DFT results

Formula, Symmetry, Theory, Result
NbFeGe, Pnma, r²SCAN, Nb 4d orbital occupancy per atom 4.4; normalized first moment of the occupied Nb 4d projected density of states about EF -2.65 eV; Fe 3d orbital occupancy per atom 6.7; normalized first moment of the occupied Fe 3d projected density of states about EF -2.93 eV; Ge 4s orbital occupancy per atom 1.3; normalized first moment of the occupied Ge 4s projected density of states about EF -10.02 eV
LaAu4In2, "I4/mmm, No. 139", r²SCAN, In 5s orbital occupancy per atom 1.1; normalized first moment of the occupied In 5s projected density of states about EF -6.58 eV; In 5p orbital occupancy per atom 2.4; normalized first moment of the occupied In 5p projected density of states about EF -4.05 eV
Cs2Li4BiAs, "Pmm2, No. 25", r2SCAN+rVV10, As 4s orbital occupancy per atom 1.7; DOS-weighted average of E − E_VBM over occupied As 4s states -9.50 eV; As 4p orbital occupancy per atom 4.9; DOS-weighted average of E − E_VBM over occupied As 4p states -1.47 eV
Na2MnNpCl8, "P2/m, No. 10", r2SCAN+U, Mn 3d orbital occupancy per atom 5.2; DOS-weighted average of E − E_VBM over occupied Mn 3d states -2.96 eV; Np 6d orbital occupancy per atom 2.1; Np 5f orbital occupancy per atom 3.8; DOS-weighted average of E − E_VBM over occupied Np 5f states -1.72 eV; Cl 3p orbital occupancy per atom 5.5
C15H15O2RuS, P-1, r2SCAN+rVV10, Ru 4d orbital occupancy per atom 6.9; DOS-weighted average of E − E_VBM over occupied Ru 4d states -2.94 eV; H 1s orbital occupancy per atom 0.6; DOS-weighted average of E − E_VBM over occupied H 1s states -6.06 eV; C 2p orbital occupancy per atom 2.8; DOS-weighted average of E − E_VBM over occupied C 2p states -5.73 eV
Mg7In2Ga, P3m1, r²SCAN, In 5s orbital occupancy per atom 1.6; normalized first moment of the occupied In 5s projected density of states about EF -5.92 eV; In 5p orbital occupancy per atom 4.0; normalized first moment of the occupied In 5p projected density of states about EF -2.07 eV; Ga 4s orbital occupancy per atom 1.7; normalized first moment of the occupied Ga 4s projected density of states about EF -6.39 eV
Sc4Pt3Cu, "Pm, No. 6", r²SCAN, Sc 3d orbital occupancy per atom 1.8; normalized first moment of the occupied Sc 3d projected density of states about EF -2.42 eV; Pt 5d orbital occupancy per atom 9.0; normalized first moment of the occupied Pt 5d projected density of states about EF -3.76 eV; Cu 3d orbital occupancy per atom 9.7; normalized first moment of the occupied Cu 3d projected density of states about EF -3.26 eV
Sr2Pt3AuGa4, P-4m2, r²SCAN, Ga 4p orbital occupancy per atom 2.3; normalized first moment of the occupied Ga 4p projected density of states about EF -3.27 eV